Simulation summary

The initial uptake of dimethylbis(methylcyclopentadienyl)hafnium after the inhibitor aniline (100 Pa; a layer with a one-molecule gap in each cell wherever it stays) on pristine W(110) compared to a-SiO2 with a surface OH density of 4.1 per nm² (under 10 Pa of precursor) was studied in transition-state theory on optB88-vdW//r2SCAN+rVV10 (no better than guessing on published processes) (remark: r2SCAN+rVV10 missed its lab check on sticking probabilities; first steps on ideal surfaces, not a film's selectivity; one patch of a glass that a learned potential made; the slab has a lower form; this approach missed its lab check on selectivity; uptake on W(110) may be too high), where its log10 of the uptake rate ratio of W(110) to SiO2 at 150 °C equals 0.0, its log10 of the uptake rate ratio of W(110) to SiO2 at 250 °C equals -0.2 and its log10 of the uptake rate ratio of W(110) to SiO2 at 350 °C equals -0.6.